H6 Na2 O6 Ru1 (space group P-3, No. 147) by r2SCAN+rVV10 → energy separation to the next valence band of the same spin 0.70 eV
B2 Ir2 Rh1 Sc1 (space group Cmmm, No. 65) by DFT-r2SCAN → 2p-projected electron count per B site in the occupied bands 2.5, DOS-weighted average of E − E_F over occupied B 2p states -5.41 eV
Au1 Cu1 In1 Pd1 (space group Pmmm, No. 47) by DFT-r2SCAN → d_NN(Cu–Au) 2.77 Å, d_NN(Pd–In) 2.77 Å
Ba4 Ca1 Mn2 Mo1 O12 (space group R3m, No. 160) by DFT-HSE06 → magnitude of the largest Mn magnetic moment within atomic spheres 2.57 Bohr magnetons